* intermetallic W3Cr(110) slab in Fm-3m, 4.4 Å film: vdW-DF-cx computed band-gap energy 0.00 eV